DFT results

clean Cu(111), O atom (bonded to C and Si; one of 2 alike) of intact adsorbed SiPh(OMe)3, adsorption density 0.67 nm⁻²; r2SCAN on r2SCAN+rVV10 geometries; atoms-in-molecules (AIM) charge on O in the ground state -1.39 e; highest minus lowest initial-state O 1s core-level shift (CLS) among like atoms 0.31 eV
OH-terminated amorphous InGaZnO4 (6.9 OH nm⁻²), band of the antisymmetric C-H stretch of CH3 bonded to C (mixed with the antisymmetric C-H stretch of CH2 bonded to C and Zn; 3 modes per cell) at the reacting site before the step O-H* + O-ZnEt* → (O)2Zn* + C2H6 (earlier: ZnEt2 binds at O-H and loses Et as C2H6), cell area 1.2 nm²; rev-vdW-DF2 (remark: one small patch, and a learned potential made the glass); average interatomic distance in the bonds that stretch 1.103 Å